DFT results

According to PBEsol on HSE06 geometries, the V(O)-Zr(Hf) complex in HfO2 (No. 29) (charge +1, spin 1/2, on the O site with 3 Hf at a mean 2.10 Å, about C1 symmetry, nucleus: Hf with 7 O at 2.04 to 2.26 Å, 6.43 Å from the atom with the most spin) (remark: the electron may be partly the host's own; the isotropic part lacks core polarization) has a Hf-177 isotropic HFCC of 18.5 MHz and an axial part (A∥ − A_iso)/2 of the ¹⁷⁷Hf hyperfine tensor of 0.60 MHz.